crystal & system & method & remark & result \\
\hline
Ti(HCl)(NH$_{2}$) adsorbed on the N/Ti-terminated TiN(100) surface & - & rev-vdW-DF2 & some starts fell apart, so it may be short-lived & net charge of the adsorbed species by Bader analysis 0.10 e; ΔΦ (after minus before adsorption) at one adsorbate per 1.07 nm² 0.06 eV; maximum harmonic vibrational wavenumber of the adsorbate 3433 cm^-1 \\
CH$_{3}$CH$_{2}$C(O)CCCHCHCH(ads) on Mo(321) & - & rev-vdW-DF2 & - & net charge of the adsorbed species by Bader analysis -2.66 e; ΔΦ (after minus before adsorption) at one adsorbate per 1.11 nm² -0.40 eV; maximum harmonic vibrational wavenumber of the adsorbate 3028 cm^-1 \\
clean alpha-phase Al$_{2}$O$_{3}$(0001) substrate after N$_{2}$H$_{4}$ adsorption & molecular adsorbate, areal density 0.73 nm⁻² & r²SCAN+rVV10 & - & net charge of the adsorbed species by Bader partitioning 0.03 e; E$_{vac}$(after adsorption) − E$_{vac}$(before adsorption) -0.37 eV \\
acetylacetone (enol) adsorbed on hydroxylated monoclinic HfO2(-111), with 2.3 terminal OH, 2.3 bridging OH and 2.3 H2O per nm² & coverage 0.76 per nm², intact & r²SCAN+rVV10 & at best metastable, as a reacted form is lower in r2SCAN+rVV10 & net charge of the adsorbed species by Bader partitioning 0.04 e; E$_{vac}$(after adsorption) − E$_{vac}$(before adsorption) -1.09 eV \\
HBr on 1 ML OH-capped 4H-SiC(0001) (one OH atop each top Si) & molecular adsorbate, areal density 1.02 nm⁻² & r²SCAN+rVV10 & an idealized termination & net charge of the adsorbed species by Bader partitioning -0.03 e; E$_{vac}$(after adsorption) − E$_{vac}$(before adsorption) 0.50 eV \\
NH$_{2}$ adsorbed on a (111) rhodium surface already carrying 1.9 acetylacetonate groups per square nanometer & 1.57 nm² cell, acac: acetylacetonate & rev-vdW-DF2 & - & net charge of the adsorbed species by Bader analysis -0.19 e; ΔΦ (after minus before adsorption) -0.10 eV; maximum harmonic vibrational wavenumber of the adsorbate 3365 cm^-1 \\
RuO$_{4}$ on the bare Ta-terminated θ-TaN(0001) surface & molecular adsorbate, areal density 1.12 nm⁻² & r²SCAN+rVV10 & partly dissociated, with a bond stretched by over 18%; the surface is metastable, as it has a lower form; at best metastable, as a reacted form is lower in r2SCAN+rVV10 & net charge of the adsorbed species by Bader partitioning -3.01 e; change in surface work function due to the adsorbate -0.09 eV \\
atomic Si adsorbed on Si-terminated NbSi2(10-12) & - & rev-vdW-DF2 & - & net charge of the adsorbed species by Bader analysis 0.04 e; ΔΦ (after minus before adsorption) at one adsorbate per 1.53 nm² 0.06 eV; maximum harmonic vibrational wavenumber of the adsorbate 292 cm^-1 \\
Ni(CH2CHCH2)Cp adsorbed on Al/Ni-terminated NiAl(110) precovered with 0.6 Ni(Cp) per nm² & supercell area of 1.64 nm² & rev-vdW-DF2 & - & net charge of the adsorbed species by Bader analysis 0.00 e; ΔΦ (after minus before adsorption) -0.35 eV; maximum harmonic vibrational wavenumber of the adsorbate 3152 cm^-1 \\
Mo(CH3C(CH2)(CH3)N)((CH3)3CN) adsorbed on Si-terminated tetragonal MoSi2(112) & - & rev-vdW-DF2 & - & net charge of the adsorbed species by Bader analysis -1.08 e; ΔΦ (after minus before adsorption) at one adsorbate per 1.65 nm² -0.59 eV; maximum harmonic vibrational wavenumber of the adsorbate 3036 cm^-1 \\
TiI4 adsorbed on bare Ge(100), with buckled dimers (p(2×2)) & coverage 0.78 per nm², intact & r²SCAN+rVV10 & the gap nearly closes, so it's sensitive to the cell and method & net charge of the adsorbed species by Bader partitioning -0.08 e; E$_{vac}$(after adsorption) − E$_{vac}$(before adsorption) 0.00 eV \\
HBr adsorbed at the bare (010) face of β-Ga$_{2}$O$_{3}$ & molecular adsorbate, areal density 0.73 nm⁻² & r²SCAN+rVV10 & the surface is metastable, as it has a lower form; at best metastable, as a reacted form is lower in r2SCAN+rVV10 & net charge of the adsorbed species by Bader partitioning 0.11 e; E$_{vac}$(after adsorption) − E$_{vac}$(before adsorption) -0.57 eV \\
Sn(NMe2)4 adsorbed on Si(110), with one H on each top Si atom & molecular adsorbate, areal density 0.80 nm⁻² & r²SCAN+rVV10 & - & net charge of the adsorbed species by Bader partitioning 0.00 e; E$_{vac}$(after adsorption) − E$_{vac}$(before adsorption) -0.33 eV \\
CH3C(CH3)OH adsorbed on Ru(0001) & - & rev-vdW-DF2 & - & net charge of the adsorbed species by Bader analysis -0.20 e; ΔΦ (after minus before adsorption) at one adsorbate per 1.02 nm² -0.76 eV; maximum harmonic vibrational wavenumber of the adsorbate 3492 cm^-1 \\
Ir(111)-adsorbed Ir(CH$_{3}$C(O)CC(CH$_{3}$)O)(CO)$_{2}$ & - & rev-vdW-DF2 & - & net charge of the adsorbed species by Bader analysis -0.47 e; ΔΦ (after minus before adsorption) at one adsorbate per 1.61 nm² -0.51 eV; maximum harmonic vibrational wavenumber of the adsorbate 3060 cm^-1 \\
SiN adsorbed on the Al/Rh-terminated RhAl(110) surface & - & rev-vdW-DF2 & - & net charge of the adsorbed species by Bader analysis -0.97 e; ΔΦ (after minus before adsorption) at one adsorbate per 1.01 nm² -0.10 eV; maximum harmonic vibrational wavenumber of the adsorbate 738 cm^-1 \\
CH$_{3}$N(C)CCHN(CH$_{2}$)CH$_{2}$/δ-Ni$_{2}$Si(100) (Ni-terminated, axes b < a < c) & - & rev-vdW-DF2 & - & net charge of the adsorbed species by Bader analysis -1.18 e; ΔΦ (after minus before adsorption) at one adsorbate per 1.05 nm² -1.01 eV; maximum harmonic vibrational wavenumber of the adsorbate 3064 cm^-1 \\
Al(NMe2)3 adsorbed on hydroxylated monoclinic ZrO2(-111), with 4.5 bridging OH per nm² & molecular adsorbate, areal density 0.75 nm⁻² & r²SCAN+rVV10 & a bond of the surface opens & net charge of the adsorbed species by Bader partitioning 0.21 e; E$_{vac}$(after adsorption) − E$_{vac}$(before adsorption) 0.19 eV \\
SiH3 adsorbed on α-cristobalite SiO2(101) with 2.4 OSiMe3 and 2.4 OH per nm² & coverage 0.61 per nm², intact & r²SCAN+rVV10 & distant slab atoms move, so it may depend on the cell's size; one of several forms of this termination; at best metastable, as a reacted form is lower in r2SCAN+rVV10 & net charge of the adsorbed species by Bader partitioning 0.03 e; E$_{vac}$(after adsorption) − E$_{vac}$(before adsorption) 0.06 eV; adsorbate magnetic moment, Hirshfeld spin analysis, magnitude 0.91 μ_B \\
CHCHCHC adsorbed on the Co/Si-terminated CoSi(100) surface & - & rev-vdW-DF2 & - & net charge of the adsorbed species by Bader analysis -2.36 e; ΔΦ (after minus before adsorption) at one adsorbate per 1.17 nm² -0.28 eV; maximum harmonic vibrational wavenumber of the adsorbate 3048 cm^-1 \\
MgCp2 adsorbed on fluorinated wurtzite ZnO(10-10), with 11.9 F per nm² & coverage 0.75 per nm², intact & r²SCAN+rVV10 & partly dissociated, with a bond stretched by over 18%; the gap nearly closes, so it's sensitive to the cell and method; the surface is metastable, as it has a lower form; a bond of the surface opens & net charge of the adsorbed species by Bader partitioning 0.39 e; E$_{vac}$(after adsorption) − E$_{vac}$(before adsorption) -0.65 eV \\
aniline adsorbed on bare Cu2O(111) & molecular adsorbate, areal density 0.81 nm⁻² & r²SCAN+rVV10 & - & net charge of the adsorbed species by Bader partitioning 0.13 e; E$_{vac}$(after adsorption) − E$_{vac}$(before adsorption) -0.83 eV \\
Mo(HCl)N adsorbed on Mo/N-terminated β-Mo2N(001) & - & rev-vdW-DF2 & some starts fell apart, so it may be short-lived & net charge of the adsorbed species by Bader analysis -0.45 e; ΔΦ (after minus before adsorption) at one adsorbate per 1.08 nm² -0.64 eV; maximum harmonic vibrational wavenumber of the adsorbate 2528 cm^-1 \\
HfCl$_{4}$ adsorbed on the clean GaN(10$\bar{1}$0) surface & molecular adsorbate, areal density 1.01 nm⁻² & r²SCAN+rVV10 & - & net charge of the adsorbed species by Bader partitioning -0.17 e; E$_{vac}$(after adsorption) − E$_{vac}$(before adsorption) 0.26 eV \\